First-principles data

1. WS2, sheet: HSE06@PBE ionization potential 5.87 eV